compound  symmetry  case  method  remark  result  experiment
MgGeN2  P3m1, trigonal  under biaxial strain of +2% in the (0001) plane  PET-OMAD-S (machine-learned potential)  -  lowest Γ-point phonon frequency excluding acoustic modes (imaginary reported as negative) 166.5 cm-1  -
HfTe2  P-3m1, trigonal  under uniaxial strain of -3% in the [1-100] direction  r2SCAN+rVV10  -  lowest Γ-point phonon frequency excluding acoustic modes (imaginary reported as negative) 95.05 cm-1  -
LiAsO2  P3m1  -  PBE+D3(BJ)  -  lowest Γ-point phonon frequency excluding acoustic modes (imaginary reported as negative) 159.7 cm-1  -
Cu2AgPt  Pmm2, orthorhombic  -  EAM (force field)  -  lowest Γ-point phonon frequency excluding acoustic modes (imaginary reported as negative) 60.12 cm-1  -
ordered GaSb0.75P0.25  P-43m, cubic  constrained to the In4Sb3P lattice  DFT (PBEsol)  -  lowest Γ-point phonon frequency excluding acoustic modes (imaginary reported as negative) 66.23 cm-1  -
AlBN2  P3m1, trigonal  -  DFT (PBEsol)  -  lowest Γ-point phonon frequency excluding acoustic modes (imaginary reported as negative) 301.5 cm-1; mean clamped-ion dielectric constant 4.940  -
NaZnAs  P4/nmm  +2.25% biaxial strain in the (001) plane  DFT-LDA  -  lowest Γ-point phonon frequency excluding acoustic modes (imaginary reported as negative) 63.18 cm-1  -
Cu2InGaO4  P-3m1  -  PBEsol+U  -  lowest Γ-point phonon frequency excluding acoustic modes (imaginary reported as negative) 28.84 cm-1  -
HfCoLa2O6  Fm-3m, cubic  -  CHGNet 0.3.0 (machine-learned potential)  not the ground state  lowest Γ-point phonon frequency excluding acoustic modes (imaginary reported as negative) -293.8 cm-1  -
La2Si2O7  P2_1/m, monoclinic  -  MACE-MPA-0+D3(BJ) (machine-learned potential)  -  lowest Γ-point phonon frequency excluding acoustic modes (imaginary reported as negative) 55.55 cm-1  -
MoZrS2  Pmm2, orthorhombic  -  DFT (PBE)  -  lowest Γ-point phonon frequency excluding acoustic modes (imaginary reported as negative) 119.3 cm-1  -
NbTaN  P4/nmm, tetragonal  -  PET-MAD-S 1.6 (machine-learned potential)  -  lowest Γ-point phonon frequency excluding acoustic modes (imaginary reported as negative) 106.1 cm-1  -
rutile TiO2  P42/mnm  +1.5% biaxial strain in the (001) plane  DFT (PBE)  -  lowest Γ-point phonon frequency excluding acoustic modes (imaginary reported as negative) -124.8 cm-1; mean clamped-ion dielectric constant 7.828; polarization-averaged long-wavelength refractive index 2.798  unstrained TiO2 (rutile, P42/mnm): electronic permittivity 7.37 (weighted mean over directions), refractive index 2.71 (pigment)
BeMgO2  P3m1, trigonal  -  DFT (PBEsol)  -  lowest Γ-point phonon frequency excluding acoustic modes (imaginary reported as negative) 220.0 cm-1; mean clamped-ion dielectric constant 3.128; polarization-averaged long-wavelength refractive index 1.769; birefringence Δn (n_e − n_o) -0.009  -
H2HgSiO4  Pmc2_1, orthorhombic  -  MACE-MPA-0 (machine-learned potential)  -  lowest Γ-point phonon frequency excluding acoustic modes (imaginary reported as negative) -55.90 cm-1  -
half-Heusler LiInSn  F-43m  -  PET-MAD-S 1.6 (machine-learned potential)  -  lowest Γ-point phonon frequency excluding acoustic modes (imaginary reported as negative) 155.1 cm-1  -